Calculated properties

* Na2AgPbCl6 in R3: r2SCAN+rVV10 energy of formation -1.42 eV per atom
* Ca2Mo3O8 in P63mc: r2SCAN+U energy of formation -2.43 eV per atom
* Sr2GdTaO6 in P21/c: r2SCAN energy of formation -3.42 eV per atom
* KNbSiO5 in C2/c: r2SCAN energy of formation -2.83 eV per atom
* Sr3PdAu2 in Cmmm: r2SCAN energy of formation -0.70 eV per atom
* BaAu2Zn in Pnma: r2SCAN energy of formation -0.59 eV per atom
* Ni7InSb2 in I4/mmm: r2SCAN energy of formation -0.04 eV per atom
* PbAcAg2F8 in P-1: r2SCAN energy of formation -2.63 eV per atom